Simulation summary

Calculations on orthorhombic perovskite SrTcO3 [Pnma] with HSE06 yield a net magnetic moment of 0.00 μB/atom. Calculations on CuO [P42/mmc] with r2SCAN+rVV10 yield a net magnetic moment of 0.00 μB/atom. With r2SCAN+U, we obtain for Ca2W2O7 [I41/a] a density of 6.67 g/cm³ and an energy above competing phases of 99 meV/atom. With r2SCAN+U+rVV10, we obtain for Mn(O2)(SO4)·7H2O [P-1] a bulk modulus of 28 GPa. Calculations on PmScSiO5 [P-1] with r2SCAN yield a volume of 12.3 Å³/atom. With rev-vdW-DF2, we obtain for ZrTi2S6 [P-31m] a computed band gap of 0.16 eV. With r2SCAN, we obtain for Ag3GaSiO5 [Pna21] a volume of 13.5 Å³/atom. With r2SCAN+rVV10, we obtain for Cu2As [P63/mmc] a formation energy of 0.00 eV/atom. Calculations on a (011)-oriented surface of CdGa2Sb2Te [Imm2] with r2SCAN yield a surface energy of 0.54 J/m2. With r2SCAN+rVV10, we obtain for Sc2MnAlBi [P63/mmc] a volume of 21.8 Å³/atom. With r2SCAN, we obtain for Hf2SiN4 [Imma] a volume of 11.6 Å³/atom. Calculations on WReSi [Pnma] with r2SCAN yield a formation energy of -0.02 eV/atom. Calculations on MgV2O3 [I4/mmm] with r2SCAN+U yield a density of 4.88 g/cm³ and an energy above competing phases of 17 meV/atom. With r2SCAN+U, we obtain for Fe2GaMoO6 [R3] a net magnetic moment of 0.30 μB/atom. With r2SCAN, we obtain for Ti3CrCo4GeSi3 [Pm] a shear modulus of 108 GPa and a Young's modulus of 267 GPa. Calculations on a (112)-oriented surface of Zr2IrPd5 [P4/mmm] with r2SCAN yield a work function of 4.75 eV.